Simulation summary

When Al3In2CuO8 (Cm) is calculated with LDA (remark: doubtful), the density of states within about 0.4 eV of the Fermi energy is 0.104 states/eV per atom. We ran r²SCAN on Bi-V and found that its density of states within about 0.4 eV of the Fermi energy is 0.647 states/eV per atom. We ran SCAN on TaTiSi (Pnma) (with the lattice vectors of HfTaSi) and found that its density of states within about 0.4 eV of the Fermi energy is 0.578 states/eV per atom. We ran PBE on Ni4GeSi (Pmmn) (+1.6% uniaxial strain along [010], other dimensions held) and found that its density of states within about 0.4 eV of the Fermi energy is 0.552 states/eV per atom, its E(ε) − E(0) is 2.599 meV atom⁻¹ and its σ (uniaxial, tension positive) is 4.335 GPa. We ran PBE on Hf3W3Zr2C4 (P3m1) and found that its density of states within about 0.4 eV of the Fermi energy is 0.645 states/eV per atom. We ran r²SCAN on cubic Ti2CuS4 ((001) in-plane biaxial strain of -2%) (remark: doubtful) and found that its density of states within about 0.4 eV of the Fermi energy is 0.447 states/eV per atom. When TaO2 (Pa-3) (with the lattice vectors of RuO2) is calculated with r²SCAN, the density of states within about 0.4 eV of the Fermi energy is 0.558 states/eV per atom. We ran PBE on Ni5Co4Fe3 (Pmm2) and found that its density of states within about 0.4 eV of the Fermi energy is 0.856 states/eV per atom, its spin polarization ratio near the Fermi energy is -44.41 % and its max. atomic spin moment ms is 2.744 Bohr magnetons. When Sn3VS7Se (P3m1) is calculated with rev-vdW-DF2, the density of states within about 0.4 eV of the Fermi energy is 0.305 states/eV per atom, the spin polarization ratio near the Fermi energy is 68.66 % and the max. atomic spin moment ms is 1.235 Bohr magnetons. We ran PBEsol on SiSe2 (Pa-3) and found that its density of states within about 0.4 eV of the Fermi energy is 0.408 states/eV per atom. When NbLi2Se2 (P-4m2) (P-4m2 ordering, 67% unlike pairs) is calculated with PBEsol, the density of states within about 0.4 eV of the Fermi energy is 0.880 states/eV per atom. When Fe3Mo3ZrSi6 (Cmm2) is calculated with r²SCAN (remark: not the ground state), the density of states within about 0.4 eV of the Fermi energy is 0.460 states/eV per atom, the spin polarization ratio near the Fermi energy is -18.24 % and the max. atomic spin moment ms is 2.494 Bohr magnetons. When Ti3O (P312) (+2% biaxial strain in the (0001) plane) is calculated with GFN1-xTB (tight binding), the density of states within about 0.4 eV of the Fermi energy is 2.721 states/eV per atom. We ran PBE on Mo5Ge3 (I4/mcm) ((001) in-plane biaxial strain of +1.6%) and found that its density of states within about 0.4 eV of the Fermi energy is 0.679 states/eV per atom, its E(ε) − E(0) is 9.854 meV atom⁻¹ and its mean in-plane stress σ∥ (positive = tensile) is 6.278 GPa. When FeTa3S6 (P6322) (spin-polarized, FM) is calculated with PBE, the density of states within about 0.4 eV of the Fermi energy is 0.383 states/eV per atom, the spin polarization ratio near the Fermi energy is 7.78 % and the max. atomic spin moment ms is 0.718 Bohr magnetons. We ran LDA on MoWSn2S8 (Pmm2) (uniaxial [100] strain of +3%) and found that its density of states within about 0.4 eV of the Fermi energy is 0.317 states/eV per atom.